{"compound": "CuMgO2", "space_group": "No. 187", "method": "PBEsol", "mean atomic volume [Å3/atom]": 10.8}
{"compound": "Mo2Re2SSe7", "space_group": "No. 156", "system": "under 2 GPa", "method": "rev-vdW-DF2", "mean atomic volume [Å3/atom]": 19.1}
{"compound": "VNbO4", "space_group": "No. 4", "system": "spin-restricted", "method": "PBE", "mean atomic volume [Å3/atom]": 11.0}
{"compound": "InTe2", "space_group": "P-3m1", "system": "+2% biaxial strain in the (001) plane", "method": "PBE", "mean atomic volume [Å3/atom]": 31.3}
{"compound": "rock-salt thulium monophosphide", "method": "r2SCAN", "mean atomic volume [Å3/atom]": 22.1}
{"compound": "TiNbGe4", "space_group": "F222", "method": "PET-OMAD-S (machine-learned potential)", "mean atomic volume [Å3/atom]": 15.7}
{"compound": "W2Mo2Se5Te3", "space_group": "No. 156", "system": "-2% strain applied along the [11-20] axis", "method": "rev-vdW-DF2", "mean atomic volume [Å3/atom]": 22.0}
{"compound": "ordered BiTe0.5Se0.5", "space_group": "No. 156", "system": "-1% biaxial strain parallel to (0001)", "method": "GFN1-xTB (tight binding)", "mean atomic volume [Å3/atom]": 28.6}
{"compound": "Mn2ZnTe3", "space_group": "No. 164", "system": "-1% strain applied along the [0001] axis", "method": "MACE-MPA-0 (machine-learned potential)", "mean atomic volume [Å3/atom]": 24.1}
{"compound": "In5AlSb6", "space_group": "No. 115", "method": "PET-MAD-S 1.6 (machine-learned potential)", "mean atomic volume [Å3/atom]": 34.0}
{"compound": "K5NBr2", "space_group": "No. 123", "method": "PET-OMat-S (machine-learned potential)", "mean atomic volume [Å3/atom]": 34.9}
{"compound": "ordered Si0.375Ge0.625", "space_group": "No. 6", "system": "+2% biaxial strain parallel to (010)", "method": "PET-MAD-S 1.6 (machine-learned potential)", "mean atomic volume [Å3/atom]": 22.4}
{"compound": "TiCoPtAl", "space_group": "No. 47", "method": "PBE", "mean atomic volume [Å3/atom]": 14.1}
{"compound": "TaSTe", "space_group": "No. 160", "method": "r2SCAN+rVV10", "mean atomic volume [Å3/atom]": 23.2}
{"compound": "BaSrTi2O6 (BST 50/50)", "space_group": "No. 38", "method": "SevenNet-l3i5 (machine-learned potential)", "mean atomic volume [Å3/atom]": 12.9}
{"compound": "CuCoAl2", "space_group": "No. 225", "method": "PBEsol", "mean atomic volume [Å3/atom]": 12.1}